[r2SCAN0] scheelite-type CaMoO4 (I41/a): highest phonon at Γ with LO-TO splitting = 962 cm⁻¹
[PBE0] fluorite-type SrCl2: highest phonon at Γ with LO-TO splitting = 225 cm⁻¹, LO phonon at Γ = 225 cm⁻¹; vs experiment: zone-centre LO phonon = 228 cm⁻¹ (fluorite, single crystal, infrared)
[r2SCANh] anatase TiO2 (I41/amd): highest phonon at Γ with LO-TO splitting = 885 cm⁻¹
[revPBE+D3] CuAs2O4 (P42/mbc): highest phonon at Γ with LO-TO splitting = 742 cm⁻¹
[PBEsol+U, on the crystal relaxed again in that, with a U of 3.5 eV on Fe] perovskite YFeO3: highest phonon at Γ with LO-TO splitting = 627 cm⁻¹
[r2SCAN, harmonic] chalcopyrite CuGaS2: highest phonon at Γ with LO-TO splitting = 390 cm⁻¹
[HSE06+D3] KNb3O8 (Cmcm): highest phonon at Γ with LO-TO splitting = 1045 cm⁻¹
[r2SCAN+D3] Td-WTe2 (remark: the same as without the splitting, since it is a metal in r²SCAN+D3): highest phonon at Γ with LO-TO splitting = 240 cm⁻¹
[r2SCAN+D3] sylvite (KCl): highest phonon at Γ with LO-TO splitting = 217 cm⁻¹, LO phonon at Γ = 217 cm⁻¹; vs experiment: zone-centre LO phonon = 214 cm⁻¹ (infrared reflectivity oscillator fit)
[B3LYP] cubic BaZrO3: highest phonon at Γ with LO-TO splitting = 676 cm⁻¹
[PBE+U] KV4O10 (Cmcm) (remark: the same as without the splitting, since it is a metal in PBE+U): highest phonon at Γ with LO-TO splitting = 1041 cm⁻¹
[PBE0] wurtzite ZnO: highest phonon at Γ with LO-TO splitting = 588 cm⁻¹; vs experiment: zone-centre LO phonon = 574 cm⁻¹ (wurtzite, A1 (E parallel to c))
[MS2] rock-salt LaS (Fm-3m) (remark: the same as without the splitting, since it is a metal in MS2): highest phonon at Γ with LO-TO splitting = 262 cm⁻¹
[PBE+D3] rock-salt PbSe (Fm-3m): highest phonon at Γ with LO-TO splitting = 137 cm⁻¹, LO phonon at Γ = 137 cm⁻¹; vs experiment: zone-centre LO phonon = 133 cm⁻¹ (NaCl type, 300 K)
[B3LYP] CsCl-type TlBr (Pm-3m): highest phonon at Γ with LO-TO splitting = 96.9 cm⁻¹, LO phonon at Γ = 96.9 cm⁻¹; vs experiment: zone-centre LO phonon = 101 cm⁻¹ (infrared reflectivity oscillator fit)
[PBEsol, harmonic, on the crystal relaxed again in that] cubic SrTiO3: highest phonon at Γ with LO-TO splitting = 764 cm⁻¹